Calculated properties

Crystal  Symmetry  System  Theory  Remark  Result
tetragonal hafnia  -  Au interstitial  DFT-r2SCAN  this charge state isn't settled  distance between Au and its nearest neighbor O in the -3 charge state 2.44 Å
atomic H on the Si/Ti-terminated C54-TiSi2(131) surface  -  a < b < c convention, 1.4 H nm⁻², ground-state site  rev-vdW-DF2  -  largest atomic displacement in the host lattice 0.16 Å; host-lattice distortion energy E_dist 0.19 eV
nickel disilicide  Fm-3m  vanadium on the Ni site  PBEsol on r2SCAN geometries  not checked against measurements  V impurity formation energy, referenced to bulk V and bulk Ni 1.38 eV
amorphous 2:1:3 indium-gallium-zinc oxide  -  O atom (bonded to 1 In and 2 Zn; to 2 In and 2 Zn without the defect; 3.00 Å from the defect) at an O vacancy holding one H (charge +1; as H on metal; the missing O was bonded to 1 Ga and 3 Zn; nearest metals Zn at 1.8 Å, Zn at 2.0 Å, Zn at 2.3 Å, Ga at 2.9 Å and Zn at 3.4 Å)  DFT-r2SCAN  not checked against measurements; a learned potential made the glass; without the cell's charged background, about 0.2 eV higher per unit of positive charge; with the core hole its sign may differ  initial-state O 1s core-level shift (CLS) from the mean O binding energy in the defect-free film -0.24 eV; change in the atom's initial-state O 1s binding energy on introducing the defect 0.10 eV
adsorbed rhenium cluster of 5 atoms on clean GaN(10-10)  -  lowest-energy isomer identified, without surface reaction  r2SCAN+rVV10  this method missed its lab check; a larger cell may hold a lower, longer shape; rests on an intact structure that is metastable against reacting with the surface  energy gain per atom on clustering of isolated adatoms (positive if clustering is favorable) 2.01 eV; energy to remove one atom from the cluster as an isolated adatom 2.82 eV; splitting energy into 3-atom + 2-atom adsorbed clusters 3.09 eV
the product complex of the gas-phase protolysis Rh(CH2CHCH2)(CO)2 + PH3 → Rh(PH2)(CO)2 + CH3CHCH2  -  singlet  ωB97X-D3(BJ)  -  scissile Rh–C bond distance 2.21 Å; Mayer bond order of the Rh–C bond broken in the reaction 1.16; scissile H–P bond distance 5.01 Å; Mayer bond order of the H–P bond broken in the reaction 0.00; rhodium–phosphorus distance for the bond that the reaction forms 2.34 Å; MBO of the Rh–P bond that forms in the reaction 0.91
OH-terminated α-Al2O3(0001) with 15.3 bridging OH nm⁻²  -  band of the C-C stretch of CH bonded to two C and Hf (mixed with the bend of CH bonded to two C and Hf; C-C stretch of CH3 bonded to C; the highest in wavenumber of 4 such; one mode per cell) at the reacting site after the step O-H* + Hf(MeCp)2Me(OMe) → O-Hf(MeCp)2(OMe)* + CH4, slab model with a cell area of 1.4 nm²  DFT-PBEsol  the product may have lower forms  mean bond length ⟨r⟩ of the stretching bonds 1.417 Å
amorphous 2:3:1 indium-gallium-zinc oxide  -  Ga atom (bonded to 4 O; 3.68 Å from the defect) at an O vacancy holding one H (charge -1; as H on metal; the missing O was bonded to 3 In; nearest metals In at 1.8 Å, In at 2.3 Å, In at 2.5 Å, Zn at 2.9 Å and Ga at 3.0 Å)  DFT-r2SCAN  such values missed their lab check; a learned potential made the glass; metals trap two of the electrons, and in HSE06 such forms are almost never as stable as charge +1  ⁷¹Ga C_Q -9.7 MHz; asymmetry ηQ of the quadrupole coupling tensor 0.50